DFT results

Li<sub>2</sub>InSbSe<sub>4</sub> (space group I-4m2, No. 119)
functional: WC
remark: doubtful: it includes the strain energy of another functional's geometry
energy of mixing from LiInSe2 and LiSbSe2 in the I41/amd structure: 1.273 meV/atom